First-principles data

Calculations on CrMnCoGa (F-43m, #216) with r2SCAN yield a unscreened plasma energy of free electrons of 4.32 eV, a lowest plasmon of 5.67 eV, a sunlight absorbed by an opaque piece of 51 %, a daylight through a 10 nm film of 21 % and a mean interband ε2 from 800 to 2500 nm of 8.7.
With r2SCAN+rVV10, we obtain for La6Co2Pd (P-31m, #162) a unscreened plasma energy of free electrons of 3.00 eV, a least unscreened plasma energy over polarisations of 2.86 eV, a lowest plasmon of 10.50 eV, a plasmonic quality −ε1/ε2 at 633 nm of 0.13, a sunlight absorbed by an opaque piece of 40 % and a daylight through a 10 nm film of 27 %.
With r2SCAN+rVV10, we obtain for La5AlTe4 (I4/m, #87) a unscreened plasma energy of free electrons of 2.89 eV, a least unscreened plasma energy over polarisations of 2.72 eV, a lowest plasmon of 10.58 eV, a sunlight absorbed by an opaque piece of 61 %, a daylight through a 10 nm film of 55 % and a width of hyperbolic range of 0.00 eV.
Calculations on Pd6Ga2B (Fm-3m, #225) with r2SCAN yield a unscreened plasma energy of free electrons of 4.11 eV, a plasmonic quality −ε1/ε2 at 633 nm of 0.51, a sunlight absorbed by an opaque piece of 38 %, a daylight through a 10 nm film of 21 % and a mean interband ε2 from 800 to 2500 nm of 30.
Calculations on Ba4Bi3FeO12 (Im-3m, #229) with r2SCAN+U yield a unscreened plasma energy of free electrons of 2.34 eV, a sunlight absorbed by an opaque piece of 78 %, a daylight through a 10 nm film of 68 % and a mean interband ε2 from 800 to 2500 nm of 2.6.
Calculations on CaLa3Cu2 (Pmc21, #26) with r2SCAN yield a unscreened plasma energy of free electrons of 2.49 eV, a least unscreened plasma energy over polarisations of 2.06 eV, a lowest plasmon of 10.80 eV, a plasmonic quality −ε1/ε2 at 633 nm of 0.49, a sunlight absorbed by an opaque piece of 39 % and a daylight through a 10 nm film of 29 %.
Calculations on La2Pt3CuSb4 (P-4m2, #115) with r2SCAN yield a unscreened plasma energy of free electrons of 3.43 eV, a least unscreened plasma energy over polarisations of 2.53 eV, a lowest plasmon of 14.46 eV, a sunlight absorbed by an opaque piece of 45 %, a daylight through a 10 nm film of 23 % and a width of hyperbolic range of 0.00 eV.
With r2SCAN+rVV10, we obtain for TaP2Se6 (R3, #146) a unscreened plasma energy of free electrons of 1.44 eV, a least unscreened plasma energy over polarisations of 0.36 eV, a lowest plasmon of 18.97 eV, an interband onset of 0.36 eV, a sunlight absorbed by an opaque piece of 66 % and a daylight through a 10 nm film of 38 %.
Calculations on Sc5Pd2Bi (I4/mcm, #140) with r2SCAN yield a unscreened plasma energy of free electrons of 1.82 eV, a least unscreened plasma energy over polarisations of 1.64 eV, a lowest plasmon of 13.30 eV, a plasmonic quality −ε1/ε2 at 633 nm of 0.15, a sunlight absorbed by an opaque piece of 47 % and a daylight through a 10 nm film of 41 %.
With r2SCAN, we obtain for Mg2IrCu (Fm-3m) a unscreened plasma energy of free electrons of 6.34 eV, a lowest plasmon of 15.05 eV, a plasmonic quality −ε1/ε2 at 633 nm of 0.84, a sunlight absorbed by an opaque piece of 28 %, a daylight through a 10 nm film of 32 % and a mean interband ε2 from 800 to 2500 nm of 38.
Calculations on Y5HgSe4 (I4/m, #87) with r2SCAN+rVV10 yield a unscreened plasma energy of free electrons of 2.64 eV, a least unscreened plasma energy over polarisations of 2.53 eV, a lowest plasmon of 15.12 eV, a plasmonic quality −ε1/ε2 at 633 nm of 0.17, a sunlight absorbed by an opaque piece of 52 % and a daylight through a 10 nm film of 44 %.
With r2SCAN, we obtain for antiperovskite Nd3InN (Pm-3m) a unscreened plasma energy of free electrons of 3.20 eV, a lowest plasmon of 0.65 eV, an interband onset of 0.79 eV, a width of clear window above plasmon of 0.14 eV, a sunlight absorbed by an opaque piece of 49 % and a daylight through a 10 nm film of 22 %.